Computed values

When Sc substituting for In in InTe in Fm-3m (1 in 16) is calculated with v2-sregTM, the DOS within ~0.4 eV of EF is 0.444 states/eV per atom.
When Hf at the La position (HfLa) (next to 4 La and 12 Pt) in La3YPt8 in Cm (1 in 9) is calculated with GGA-PBEsol (remark: doubtful: the average over energy may be far from the value at the Fermi level itself, and can even change the other way), the DOS within ~0.4 eV of EF is 0.517 states/eV per atom.
We ran HSE on C15 LaFe2 in Fd-3m and found that its DOS within ~0.4 eV of EF is 0.582 states/eV per atom, its spin polarization near EF is -34.72 % and its largest on-site spin moment is 3.131 μB.
We ran PBEsol+D4 on C at the N position (CN) in Li2UN2 in P-3m1 (1 in 18) and found that its DOS within ~0.4 eV of EF is 0.830 states/eV per atom, its spin polarization near EF is 52.62 %, its net μ_spin per cell is 14.69 μB and its largest on-site spin moment is 1.274 μB.
When niobium(IV) selenide (NbSe2) in P63/mmc is calculated with mBEEF, the DOS within ~0.4 eV of EF is 0.604 states/eV per atom.
We ran r2SCAN+SOC on Ti2TaMn in P4/mmm and found that its DOS within ~0.4 eV of EF is 0.953 states/eV per atom.
We ran r²SCAN on a neutral Tl-site vacancy (VTl) in LaHg2Tl in Fm-3m (32-atom cell) and found that its DOS within ~0.4 eV of EF is 0.450 states/eV per atom.
When Sn4Si4CGe7 in Pm is calculated with HSE, the DOS within ~0.4 eV of EF is 0.030 states/eV per atom.
We ran HISS on Sr at the Ba position (SrBa) in BaAu4Bi in F-43m (25% Sr) and found that its DOS within ~0.4 eV of EF is 0.245 states/eV per atom.
We ran HSE on BaTi4S8 in R-3m and found that its DOS within ~0.4 eV of EF is 0.396 states/eV per atom.
We ran mBEEF on a neutral Al-on-As antisite (next to 6 In) in In2AlAs3 in P-3m1 (24-atom cell) and found that its DOS within ~0.4 eV of EF is 0.393 states/eV per atom.
We ran GGA-PBEsol on La at the Ba position (LaBa) in BaPtBi3 in P1 (1 in 6) and found that its DOS within ~0.4 eV of EF is 0.484 states/eV per atom.